Simulation summary

| Crystal | Space group | Case | Method | Remark | Result |
|---|---|---|---|---|---|
| layered hexagonal (held flat) AlN with Mg on 16.7% of the cation sites and Hf on 16.7% of the cation sites | - | clamped to the wurtzite phase's (0001) plane at +3% biaxial strain, one quasi-random Al32Mg8Hf8N48 cell | DFT-r2SCAN | the same calculation in HSE06 missed its lab check | theoretical electronic band gap (counting any defect levels) 1.36 eV |
| ordered Hf0.5Zr0.5O2 | #7 | Al–N complex (Al_Hf–N_O), polar orthorhombic phase, Hf and Zr in alternate (001) planes, charge +3, spin 1/2, on the O site with 2 Hf and 1 Zr at a mean 2.11 Å, about C1 symmetry, nucleus: O with 1 N at 1.32 Å, 1 Hf at 2.16 Å and 1 Zr at 2.54 Å, 1.32 Å from the atom with the most spin | r2SCAN on HSE06 geometries | in a test radical the isotropic part was over 25% off the all-electron value | a_iso(¹⁷O) -33.5 MHz; A_dip(¹⁷O) (A∥ = A_iso + 2A_dip) -40.5 MHz |
| F-43m AlSb host with cadmium incorporated at 3.12% of the aluminum lattice positions (5.4×10²⁰ cm⁻³) | - | periodic array of neutral dopants, at the undoped r2SCAN+rVV10 lattice, no spin-orbit coupling | HSE06 on r2SCAN geometries | not checked against measurements | number of mobile holes per impurity atom 1; theoretical EC − EV of the undoped host 1.739 eV |
| rutile SnO2 | P42/mnm | Ca on Sn's site, charge 0, spin 1, about C2v symmetry, nucleus: Sn with 6 O at 2.06 to 2.07 Å, 3.63 Å from the atom with the most spin, mean of 2 alike | PBEsol on HSE06 geometries | - | Voronoi spin population of the atom -0.001 electrons |
| CaF2 | Fm-3m | La on Ca's site next to Na on Ca's site, in its lowest form at each charge | DFT-HSE06 | not checked against measurements | ΔEf (q = 0) at a hydrostatic volume change ΔV/V0 = -1.5% 87 meV; ΔEf (q = 0) at a hydrostatic volume change ΔV/V0 = +1.5% -87 meV; E_f(ε) − E_f(0) for charge state q = 0, biaxial strain ε = -2% in the (001) plane, most favorable orientation 154 meV; E_f(ε) − E_f(0) for charge state q = 0, biaxial strain ε = +2% in the (001) plane, most favorable orientation -182 meV; formation enthalpy change of the defect in charge state 0 with uniaxial loading along [110] to -1% strain, preferred orientation 18 meV; formation enthalpy change of the defect in charge state 0 with uniaxial loading along [110] to +1% strain, preferred orientation -23 meV |
| reconstructed, unterminated β-Si3N4(0001) slab | - | one impact of a neutral 5 eV H atom, incident along the normal, on a line that passes 1.78 Å from N 0.8 Å below the top and 0.46 Å from Si 1.9 Å below the top, slab at 0 K | PBEsol molecular dynamics | not checked against measurements; one trajectory, not a mean | residual broken-bond count in the slab 0.00 |
| amorphous InGaZnO_x (In/Ga/Zn molar ratio 4/1/1) | - | O atom (neighbours Ga at 1.86 Å (which has 3 O), In at 2.01 Å (4 O), In at 2.15 Å (5 O); 2.48 Å from the defect) at an O vacancy holding one H (charge +1; as H on metal; the missing O was bonded to 2 In, 1 Ga and 1 Zn; nearest metals Ga at 1.9 Å, In at 2.3 Å, Zn at 2.5 Å, In at 2.7 Å and In at 3.9 Å) | LAK ΔSCF on r2SCAN geometries | not checked against measurements; a learned potential made the glass; without the cell's charged background, about 0.2 eV higher per unit of positive charge | O 1s core-level shift (CLS) from the mean O binding energy in the pristine film 0.52 eV |
| MgZn3Se4 | P-43m | Pd on Zn's site, an ordered alloy | DD-RSH-CAM | - | PL FWHM (300 K, hole capture, initial charge -1) 0.29 eV |
| Ru | P63/mmc | cleavage through a sheet of Co on Ru sites in the (0001) plane, 7.9 Co per nm² or 1 per 2 primitive cells of the plane, neutral cell, cut between atomic planes 2.13 Å apart | RPBE on rescaled r2SCAN geometries | the same calculation in r2SCAN missed its lab check | change in relaxed cleavage energy per cobalt atom (energy of segregation from the crystal to the cleaved surface, negative means embrittlement) -0.24 eV; relative shift of the relaxed separation work from the pure-crystal value -6.2 % |
| amorphous In-Ga-Zn oxide (In:Ga:Zn = 2:1:1) | - | O atom (neighbours Ga at 1.83 Å (which has 4 O), Zn at 1.93 Å (5 O), In at 2.25 Å (6 O)), defect-free, quenched sample 8, 1 eV broadening, energy scale calibrated to ZnO's measured peak | LAK with a full core hole on r2SCAN geometries | such values missed their lab check; a learned potential made the glass | photon energy at which the O K-edge absorption cross section first reaches 0.25 Mb 531.95 eV; O K-edge XAS intensity-weighted average energy (IWAE, 528–548 eV) 538.38 eV; O K-edge XAS peak position (1st of 2 peaks) 534.9 eV; O K-edge XAS peak position (peak 2 of 2) 542.1 eV |
| N on O's site in amorphous Ga-Zn oxide (Ga:Zn = 1:2) | - | at an O site originally bonded to Ga at 1.85 Å, Zn at 2.01 Å, Zn at 2.01 Å, Zn at 2.10 Å | HSE06 (relaxed in HSE06) | a learned potential made the glass; not checked against measurements, and a related check on crystals missed; the RPA puts such levels lower in energy; one site in one model; may include the glass's own relaxation | (+1/−1) CTL below the CBM 1.59 eV |
| a single Pt adatom on Si(100)-(2×1), with one H on each dimer atom | - | - | rev-vdW-DF2 | the same calculation in r2SCAN+rVV10 missed its lab check on metal adatoms; the adatom is metastable, as it's lower once it enters or rearranges the surface | adsorption energy relative to the free atom (negative = bound) -4.991 eV |